DFT results

Sc<sub>5</sub>YP<sub>6</sub>(010) (C2/m, #12), film thickness 16.9 Å
functional: vdW-DF
work function: 4.1 eV